Formula & Symmetry & Theory & ΔHf [eV atom⁻¹] \\
\hline
BHgSc & R-3m, No. 166 & r²SCAN & -0.56 \\
Bi2La4O & I4/mmm, No. 139 & r2SCAN+rVV10 & -1.59 \\